* BaCrNiAs2 (I-4m2): rVV10 N(E) within ~0.4 eV of EF 0.590 states/eV per atom, spin polarisation near the Fermi level 24.15 %, largest single-site spin moment (m_max) 2.120 Bohr magnetons
* Mo3VS4Te4 (Pm, monoclinic): HSE06+D3(BJ) N(E) within ~0.4 eV of EF 0.223 states/eV per atom
* Y8GaGe3Te4 (R-3m, rhombohedral): DFT-PBEsol N(E) within ~0.4 eV of EF 0.434 states/eV per atom
* Mg2PtH4 (Fmmm, orthorhombic): DFT-HSE06 N(E) within ~0.4 eV of EF 0.074 states/eV per atom
* Ti7VSi8 (Pmmm, orthorhombic), As_Si center (next to 4 Si, 7 Ti and 1 V), 1 of 16 replaced: DFT-HSE06 N(E) within ~0.4 eV of EF 0.447 states/eV per atom
* Mn5Si3-type Zr5Si3 (P63/mcm, hexagonal), Co_Si center, 1 of 12 replaced: DFT-HSE06 N(E) within ~0.4 eV of EF 0.475 states/eV per atom
* D019 Ti3In, W_Ti center, 1 of 18 replaced: SCAN+rVV10 N(E) within ~0.4 eV of EF 1.151 states/eV per atom
* Zr6TiC7 (R-3m), neutral N interstitial, 42-atom cell: r²SCAN+SOC N(E) within ~0.4 eV of EF 0.191 states/eV per atom
* Ni5InP (P4/mmm), S substituting for P, 1 in 4: DFT-PBEsol (remark: doubtful: the average over energy may be far from the value at the Fermi level itself, and can even change the other way) N(E) within ~0.4 eV of EF 0.437 states/eV per atom
* Au5Cu3 (Cmmm, orthorhombic): DFT-HSE06 N(E) within ~0.4 eV of EF 0.214 states/eV per atom
* Y3Cu9Al2 (C2/m, monoclinic), Vac_Y^{0} center (18-fold site), supercell of 28 atoms: DFT-PBEsol N(E) within ~0.4 eV of EF 0.518 states/eV per atom
* ScAgSn (P63mc, hexagonal), In_Sn center, 1 of 12 replaced: DFT-PBEsol N(E) within ~0.4 eV of EF 0.308 states/eV per atom
* Pd5Au2Ag (Pbam, orthorhombic): optB88-vdW N(E) within ~0.4 eV of EF 1.111 states/eV per atom
* CoCuAl12 (Cmmm, orthorhombic): DFT-r2SCAN N(E) within ~0.4 eV of EF 0.363 states/eV per atom, mixing enthalpy with respect to I4/mmm CuAl6 and I4/mmm CoAl6 7.833 meV/atom
* Mo2CrPdN (P4/mmm, tetragonal): OFR2 N(E) within ~0.4 eV of EF 0.927 states/eV per atom, spin polarisation near the Fermi level 6.92 %, largest single-site spin moment (m_max) 2.062 Bohr magnetons
* VPd2Ag (P4/mmm, tetragonal), Pt_Pd center, 1 of 16 replaced: AM05 N(E) within ~0.4 eV of EF 0.869 states/eV per atom
* Ti3Sn (Pm-3n, cubic): v2-sregTM N(E) within ~0.4 eV of EF 1.507 states/eV per atom
* Pt5Ag6 (Cm, monoclinic): DFT-PBEsol N(E) within ~0.4 eV of EF 0.556 states/eV per atom
* Ti6Ga2P (P-62m, hexagonal), Zr_Ti center (12-fold site), 1 of 18 replaced: r²SCAN+rVV10 N(E) within ~0.4 eV of EF 0.864 states/eV per atom
* Y5Bi4S (I4/m), neutral Y vacancy (next to 4 Bi and 2 S), 30-atom cell: DFT-HSE06 N(E) within ~0.4 eV of EF 0.136 states/eV per atom
* Sn5Ge4Si3 (Cm, monoclinic), Tl_Sn center (next to 1 Ge and 3 Sn), 1 of 15 replaced: DFT-HSE06 N(E) within ~0.4 eV of EF 0.099 states/eV per atom
* BaSrCa2Zn4Sn4 (C2/m, monoclinic): DFT-PBEsol N(E) within ~0.4 eV of EF 0.269 states/eV per atom, mixing enthalpy with respect to P-3m1 BaCaZn2Sn2 and P-3m1 SrCaZn2Sn2 3.294 meV/atom
* HfZrNbN2 (R3m, rhombohedral): r²SCAN+SOC N(E) within ~0.4 eV of EF 0.343 states/eV per atom
* C15 TaV2 (Fd-3m, cubic): OFR2 N(E) within ~0.4 eV of EF 1.424 states/eV per atom
* MgZrGa6 (P4/mmm, tetragonal), Ga_Mg^{0} center, supercell of 32 atoms: DFT-r2SCAN N(E) within ~0.4 eV of EF 0.346 states/eV per atom
* MnB2 (manganese diboride) (P6/mmm, hexagonal), N_B center, 1 of 16 replaced: DFT-HSE06 N(E) within ~0.4 eV of EF 0.109 states/eV per atom, net spin magnetization integrated over the cell 0.000 Bohr magnetons, largest single-site spin moment (m_max) 3.315 Bohr magnetons
* B2 ruthenium monoaluminide, Cd_Ru center, 1 of 16 replaced: SCAN+rVV10 N(E) within ~0.4 eV of EF 0.638 states/eV per atom
* YIrGa (Pnma, orthorhombic): HSE03 N(E) within ~0.4 eV of EF 0.518 states/eV per atom
* Sr2In3 (C2/m), Hg substituting for In (9-fold site), 1 in 18: DFT-r2SCAN N(E) within ~0.4 eV of EF 0.682 states/eV per atom
* Ca2Pt4CuSi3 (P-4m2): TM N(E) within ~0.4 eV of EF 0.519 states/eV per atom
* La4RhIn (C2/c, monoclinic): DFT-PBEsol N(E) within ~0.4 eV of EF 1.061 states/eV per atom
* Mn2CoSn3 (Cmmm, orthorhombic), Ge_Sn center (site 2 of 2), 1 of 18 replaced: DFT-r2SCAN N(E) within ~0.4 eV of EF 0.536 states/eV per atom, spin polarisation near the Fermi level -10.17 %, net spin magnetization integrated over the cell 47.48 Bohr magnetons, largest single-site spin moment (m_max) 3.472 Bohr magnetons